DFT results

formula  theory  remark  result
monoclinic barium bismuthate (101̄)/cubic TiPtGe (110) stack  r2SCAN+rVV10  -  W_sep 3.41 J m⁻²; smallest cross-interface atomic separation 1.84 Å; interface dipole 0.351 eV
rhombohedral potassium lutetium sulfide (0001)/cubic gallium arsenide (111)B stack, lattice match 2  r2SCAN+rVV10  -  W_sep 0.655 J m⁻²; smallest cross-interface atomic separation 2.27 Å; interface dipole -4.45 eV
pyrochlore calcium pyrotantalate (100)/monoclinic tantalum oxynitride (100) stack  r2SCAN+rVV10  -  W_sep 1.40 J m⁻²; smallest cross-interface atomic separation 1.88 Å; interface dipole 0.138 eV
orthorhombic Sr₃As₄ (010)/stannite silver zinc tin sulfide (001) stack  r2SCAN+rVV10  -  W_sep 0.836 J m⁻²; smallest cross-interface atomic separation 2.45 Å; interface dipole -1.17 eV
NaCl-type lithium hydride (100)/stannite Cu₂CdSnTe₄ (001) stack  r2SCAN+rVV10  -  W_sep 0.512 J m⁻²; smallest cross-interface atomic separation 1.62 Å; interface dipole -1.11 eV
wurtz-kesterite Ag₂ZnSiS₄ (010)/tetragonal bismuth oxyselenide (101) stack  r2SCAN+rVV10  -  W_sep 0.536 J m⁻²; smallest cross-interface atomic separation 1.94 Å; interface dipole 1.60 eV
tetragonal Ti₅Se₄ (110)/rhombohedral indium monoselenide (0001) stack  r2SCAN+rVV10  this method failed a lab check: work of separation  W_sep 0.363 J m⁻²
fcc cobalt (111)/orthorhombic strontium zinc oxide (001) stack  r2SCAN+rVV10  this method failed a lab check: work of separation  W_sep 1.70 J m⁻²
cubic TbNiSb (110)/tetragonal copper gallium diselenide (110) stack  r2SCAN+rVV10  -  W_sep 1.33 J m⁻²; smallest cross-interface atomic separation 2.27 Å; interface dipole -1.19 eV
tetragonal pentamolybdenum trisilicide (101)/tetragonal tristrontium silicate (110) stack  r2SCAN+rVV10  this method failed a lab check: work of separation  W_sep 1.57 J m⁻²
Pm-3m ThTe(111) on P63/mmc WSe2(0001)  r2SCAN+rVV10  this method failed a lab check: work of separation  W_sep 1.23 J m⁻²
α-NdB₃O₆ (101̄)/cubic gallium arsenide (100) stack  r2SCAN+rVV10  -  W_sep 0.471 J m⁻²; smallest cross-interface atomic separation 2.09 Å; interface dipole -0.851 eV